Q: What does LAK ΔSCF on r2SCAN geometries give for a Ga atom (neighbours O at 1.84, 1.84 and 1.86 Å; H at 1.63 Å; nearest metal In at 3.04 Å; 1.63 Å from the defect) at an O vacancy holding two H (charge 0; as two H on metals; the missing O was bonded to 2 In, 1 Ga and 1 Zn; nearest metals Ga at 1.7 Å, Zn at 2.1 Å, In at 2.5 Å, In at 2.8 Å and Ga at 2.9 Å) in low-density amorphous InGaZnO4 (5.53 g/cm³) (remark: not checked against measurements; a learned potential made the glass)?
A: The Ga 2p chemical shift in binding energy, referenced to the average of all Ga sites in the defect-free film is 0.45 eV.

Q: What does LAK ΔSCF on r2SCAN geometries give for a Ga atom (with a share of the trapped electrons; neighbours O at 1.89, 1.95 and 1.96 Å; nearest metal Ga at 2.42 Å; 3.6 Å from the defect) at interstitial H (charge -1; as a hydroxyl; nearest metals Ga at 2.6 Å, Ga at 2.6 Å, Ga at 2.8 Å, Ga at 2.9 Å and Ga at 3.1 Å) in amorphous Ga2O3 (remark: not checked against measurements; a learned potential made the glass; metals trap two of the electrons, and in HSE06 such forms are almost never as stable as charge +1; includes a lasting rearrangement of the glass; without the cell's charged background, about 0.2 eV higher per unit of positive charge)?
A: The Ga 2p chemical shift in binding energy, referenced to the average of all Ga sites in the defect-free film is -0.88 eV.